Computed values

Task: estimate the VASP (PBE) result for NV⁻ in 3C-SiC with cap C and side Ge and back Sn at (0, +2, +2)% strain.
Answer: D value 1651 MHz, transverse ZFS E 21.5 MHz, A_iso(¹³C, C1) 72.1 MHz and carbon-13 dipolar hyperfine constant b at the C1 site 19.4 MHz